At the DFT (PBEsol) level, the hafnium zirconium gold antimonide Hf3Zr3AuSb2 in P-62m, No. 189 shows a calculated bandgap of 0.0 eV. At the HSE06 hybrid DFT level, rhombohedral LaFeO3 in R-3c (remark: doubtful) shows a calculated bandgap of 1.9 eV. At the HSE06 hybrid DFT level, the cesium lithium titanium fluoride CsLiTiF6 in P312, No. 149 shows a calculated bandgap of 7.1 eV. At the HSE06 hybrid DFT level, the (110) surface plane of TiAgAl2 intermetallic in P4mm, No. 99 (4.2 Å thick) shows a calculated bandgap of 0.0 eV. According to SG4, the (100) surface plane of TaNi2Al5 intermetallic in I4/mmm, No. 139 (7.9 Å thick) has a calculated bandgap of 0.0 eV. According to r2SCAN meta-GGA, the (11-20) surface plane of zinc molybdenum nitride ZnMoN2 in P63/mmc, No. 194 (5.8 Å thick) has a calculated bandgap of 0.2 eV. At the rMS-RPBEl level, AgPdAu2Sn16 intermetallic in P2, No. 3 shows a calculated bandgap of 0.0 eV. At the HSE06 hybrid DFT level, the (100) surface of TiNi2Cu in Pmmn (8.3 Å film) shows a calculated bandgap of 0.0 eV. At the DFT-LDA level, the (001) surface of Sc2TiNbGe2 in P-4m2 (14.6 Å film) shows a calculated bandgap of 0.0 eV. At the optB86b-vdW level, V4W intermetallic in R-3m, No. 166 shows a calculated bandgap of 0.0 eV. At the HSE06 hybrid DFT level, FeCoPt4Ni4 intermetallic in P4mm, No. 99 shows a calculated bandgap of 0.0 eV. According to HISS, VSnSe4 in P-1 has a calculated bandgap of 0.0 eV.